We ran r2SCAN meta-GGA on a trigonal Ta₆CN₂(10-10) slab [No. 162] and found that its γ_surf is 3.0 J m⁻².